Computed values

Hg3SeS2 (Cc), temperature: 300
functional: HSE06 hybrid DFT
share of the heat-carrying phonons' scattering that is by four-phonon collisions at 300 K by the Boltzmann equation in HSE06: 45.3 %
free path beyond which half of the heat is carried at 300 K by the Boltzmann equation in HSE06: 8.2 nm

Cd$_{2}$MnTe$_{3}$ (Imm2), temperature: 300
functional: HSE06 hybrid DFT
share of the heat-carrying phonons' scattering that is by four-phonon collisions at 300 K by the Boltzmann equation in HSE06: 22.9 %
free path beyond which half of the heat is carried at 300 K by the Boltzmann equation in HSE06: 269.3 nm

cavoite (CaV$_{3}$O$_{7}$), temperature: 300
functional: HSE06 hybrid DFT
share of the heat-carrying phonons' scattering that is by four-phonon collisions at 300 K by the Boltzmann equation in HSE06: 11.2 %
free path beyond which half of the heat is carried at 300 K by the Boltzmann equation in HSE06: 28.1 nm

ScV$_{2}$O$_{6}$ (Cm), temperature: 300
functional: HSE06 hybrid DFT
share of the heat-carrying phonons' scattering that is by four-phonon collisions at 300 K by the Boltzmann equation in HSE06: 10.8 %
free path beyond which half of the heat is carried at 300 K by the Boltzmann equation in HSE06: 4.8 nm

Ca2LaRuO6 (P21), temperature: 300
functional: HSE06 hybrid DFT
share of the heat-carrying phonons' scattering that is by four-phonon collisions at 300 K by the Boltzmann equation in HSE06: 15.2 %
free path beyond which half of the heat is carried at 300 K by the Boltzmann equation in HSE06: 27.6 nm

double perovskite Ba$_{2}$NiMoO$_{6}$, temperature: 300
functional: HSE06 hybrid DFT
share of the heat-carrying phonons' scattering that is by four-phonon collisions at 300 K by the Boltzmann equation in HSE06: 8.1 %
free path beyond which half of the heat is carried at 300 K by the Boltzmann equation in HSE06: 27.9 nm

strontium ferrate(VI) (I4$_{1}$/a), temperature: 300
functional: HSE06 hybrid DFT
share of the heat-carrying phonons' scattering that is by four-phonon collisions at 300 K by the Boltzmann equation in HSE06: 13.7 %
free path beyond which half of the heat is carried at 300 K by the Boltzmann equation in HSE06: 4.0 nm

In$_{2}$SnTe (I$\bar{4}$2d), temperature: 300
functional: HSE06 hybrid DFT
share of the heat-carrying phonons' scattering that is by four-phonon collisions at 300 K by the Boltzmann equation in HSE06: 17.4 %
free path beyond which half of the heat is carried at 300 K by the Boltzmann equation in HSE06: 79.3 nm